Computed values

| Compound | Space group | Case | Theory | VBM depth below vacuum [eV] |
|---|---|---|---|---|
| (010)-oriented KAuO<sub>2</sub> surface | Cmce, no. 64 | - | r2SCAN | 4.30 |
| (201)-oriented Li<sub>4</sub>Sr<sub>3</sub>Ge<sub>2</sub>N<sub>6</sub> surface | C2/m, no. 12 | - | r2SCAN | 2.96 |
| (120)-oriented CsTaO<sub>3</sub> surface | Pbcm, no. 57 | - | r2SCAN | 6.51 |
| RbSb<sub>2</sub>O<sub>4</sub>(PO<sub>4</sub>) | C2/c, no. 15 | (100) facet | r2SCAN | 7.15 |
| (01-11)-oriented Ca<sub>2</sub>H<sub>2</sub>Te surface | P-3m1, no. 164 | - | r2SCAN | 4.65 |
| (10-2)-oriented BaMnFeF<sub>7</sub> surface | P2<sub>1</sub>/c, no. 14 | - | r²SCAN+U | 6.55 |
| (110)-oriented Ba<sub>2</sub>Si<sub>3</sub>O<sub>6</sub>(TeO<sub>3</sub>)<sub>2</sub> surface | P2<sub>1</sub>3, no. 198 | - | r2SCAN | 5.71 |
| (112)-oriented Cs<sub>2</sub>AlTe<sub>2</sub>I surface | I-4m2, no. 119 | - | r2SCAN | 4.51 |
| (110)-oriented ordered ZnTe<sub>0.75</sub>S<sub>0.25</sub> surface | Pmn2<sub>1</sub>, no. 31 | - | r2SCAN | 5.73 |
| (10-11)-oriented Al<sub>2</sub>H<sub>3</sub>F<sub>3</sub> surface | R32, no. 155 | - | r2SCAN | 7.17 |
| cubic perovskite BaSiO3 | Pm-3m | (110) surface | r2SCAN | 5.24 |
| (110)-oriented chalcopyrite MgGeP<sub>2</sub> surface | - | - | r2SCAN | 5.67 |